C6H4BrNO2Pb [C2/c] by DFT-HSE06 => calculated electronic band gap 3.7 eV
LaRu2IrB2 [Cmmm] by DFT-r2SCAN => D(EF) with spin-orbit interaction 0.52 per eV per atom, binding energy per atom relative to free atoms (SOC included) 6.37 eV atom⁻¹